Calculated properties

compound  system  functional  remark  chain tilt θt away from the perpendicular to the surface [degrees]
bare Ir(111)  ordered monolayer of the phosphonic acid C12H27O3P (R-PO(OH)2 → RPO3* + H2, R = dodecyl), 5.24 molecules per nm², 1 per cell  rev-vdW-DF2  this kind of calculation missed its lab check; such tilts were far too large  27
Rh(111) (clean surface)  ordered monolayer of C6H6O (R-OH → RO* + ½ H2, R = phenyl), 3.22 molecules per square nanometre, with 1 in the computational cell  rev-vdW-DF2  this kind of calculation missed its lab check; such tilts were far too large  68